First-principles data

[DFT-HSE06] interstitial H in amorphous In-Sn oxide (In:Sn = 9:1), 153-atom sample no. 2, Fermi level at the conduction band minimum, against ½H2 (remark: a learned potential made the glass; not checked against measurements; the trap may ionise in a larger cell): formation energy at the most stable site (charge -1, as a hydroxyl beside two trapped electrons) = 0.61 eV
[DD-PBE0] interstitial H in amorphous In-Sn-Zn oxide (In:Sn:Zn = 4:1:1), 150-atom sample no. 3, Fermi level at the conduction band minimum, against ½H2 (remark: a learned potential made the glass; not checked against measurements; includes a lasting rearrangement of the glass): formation energy at the most stable site (charge -1, as a hydroxyl beside two trapped electrons) = 0.17 eV
[DFT-r2SCAN] H interstitial in amorphous In-Si-O (In:Si = 5:1), 155-atom model no. 2, EF = E_CBM, chemical potential from ½H2 (remark: a learned potential made the glass; not checked against measurements; includes a lasting rearrangement of the glass): formation energy at the most stable site (charge -1, as a hydroxyl beside two trapped electrons) = -0.16 eV
[DFT-r2SCAN] H interstitial in amorphous In-Hf-Zn-O (In:Hf:Zn = 3:1:2), 145-atom model no. 4, EF = E_CBM, chemical potential from ½H2 (remark: a learned potential made the glass; not checked against measurements; includes a lasting rearrangement of the glass): formation energy at the most stable site (charge -1, as a hydroxyl beside two trapped electrons) = 0.13 eV
[DD-PBE0] H interstitial in amorphous In-Si-O (In:Si = 14:1), 152-atom model no. 3, EF = E_CBM, chemical potential from ½H2 (remark: a learned potential made the glass; not checked against measurements; includes a lasting rearrangement of the glass): formation energy at the most stable site (charge -1, as a hydroxyl beside two trapped electrons) = -0.03 eV
[DFT-HSE06] vacant O site in amorphous In–Ga–Zn oxide (In:Ga:Zn = 1:1:2), 162-atom model no. 8, EF = E_CBM, chemical potential from ½O2 (remark: a learned potential made the glass; not checked against measurements; corrected for the glass's own relaxation): formation energy at the most stable site (charge +2) = 2.34 eV
[HISS] H interstitial in amorphous In-Ge-O (In:Ge = 5:1), 155-atom model no. 2, EF = E_CBM, chemical potential from ½H2 (remark: a learned potential made the glass; not checked against measurements; includes a lasting rearrangement of the glass): formation energy at the most stable site (charge -1, as a hydroxyl beside two trapped electrons) = -0.25 eV
[DD-PBE0] H interstitial in amorphous In-Sn-Zn-O (In:Sn:Zn = 3:1:2), 145-atom model no. 6, EF = E_CBM, chemical potential from ½H2 (remark: a learned potential made the glass; not checked against measurements; includes a lasting rearrangement of the glass): formation energy at the most stable site (charge -1, as a hydroxyl beside two trapped electrons) = 0.22 eV
[HISS] H_i in a-InGaSnZnO (In:Ga:Sn:Zn = 2:1:1:2), 145-atom model no. 2, EF = E_CBM, chemical potential from ½H2 (remark: a learned potential made the glass; not checked against measurements): formation energy at the most stable site (charge +1) = -0.71 eV, formation energy at the most stable site (charge -1, counting only the hydride at -1) = 1.01 eV, formation energy at the most stable site (charge -1, as a hydroxyl beside two trapped electrons) = 0.10 eV